compound	theory	remark	result
Pm-3m ThRh3(110) on I4/mmm Pt2Si(112)	r²SCAN+rVV10	-	work of separation 4.36 J/m²; shortest distance across 2.34 Å; contact potential -0.975 eV
cubic BeSe(110)/tetragonal BaCu2O2(100) interface	r²SCAN+rVV10	-	work of separation 0.356 J/m²; shortest distance across 2.37 Å; interface dipole -0.127 eV
tetragonal Sn(101)/β′-NbRu(110) interface	r²SCAN+rVV10	-	work of separation 3.05 J/m²; shortest distance across 2.75 Å; contact potential -0.324 eV
tetragonal SrNb4O6(001)/hexagonal CaIn2P2(0001) interface, coincidence cell 2	r²SCAN+rVV10	this method failed a lab check: work of separation	work of separation 1.08 J/m²
body-centered tetragonal In(001)/B2 HoRh(110) interface, coincidence cell 2	r²SCAN+rVV10	-	work of separation 2.17 J/m²; shortest distance across 2.64 Å; contact potential 0.294 eV
cubic HfO2(110)/cubic RuGe(110) interface	r²SCAN+rVV10	-	work of separation 1.34 J/m²; shortest distance across 1.84 Å; interface dipole -1.04 eV
Fm-3m PtIn2(111) on P63/mmc GaSe(0001)	r²SCAN+rVV10	this method failed a lab check: work of separation	work of separation 0.321 J/m²
Cu(001) on NaCl(001)	r²SCAN+rVV10	this method failed a lab check: a work of adhesion's change between two substrates	work of separation 0.410 J/m²; work of adhesion (at most twice the metal's surface energy) 0.406 J/m²; contact angle 143 degrees
hcp Tl(10-11)/hexagonal SrAs(10-10) interface	r²SCAN+rVV10	this method failed a lab check: work of separation	work of separation 0.939 J/m²
trigonal Si3N4(10-10)/fluorite CaF2(110) interface	r²SCAN+rVV10	-	work of separation 1.81 J/m²; shortest distance across 1.62 Å; interface dipole 1.44 eV
WC-type MoP(10-11)/hexagonal TaB2(10-11) interface, coincidence cell 2	r²SCAN+rVV10	-	work of separation 4.60 J/m²; shortest distance across 2.34 Å; contact potential 0.197 eV
bcc Nb(110)/tetragonal TiAl3(001) interface, coincidence cell 3	r²SCAN+rVV10	-	work of separation 4.32 J/m²; shortest distance across 2.73 Å; contact potential 0.410 eV
Fm-3m Au(110) on Pmn21 Cu2MgSiSe4(110), fit 3	r²SCAN+rVV10	this method failed a lab check: work of separation	work of separation 0.914 J/m²
monoclinic TaAs2(20-1)/tetragonal FeF2(110) interface	r²SCAN+rVV10	this method failed a lab check: work of separation	work of separation 1.09 J/m²
Imma SiB3(110) on Fd-3m Ge(110)	r²SCAN+rVV10	-	work of separation 2.39 J/m²; shortest distance across 2.06 Å; interface dipole -0.596 eV
fcc Pt(111)/foordite SnNb2O6(100) interface	r²SCAN+rVV10	this method failed a lab check: work of separation	work of separation 1.47 J/m²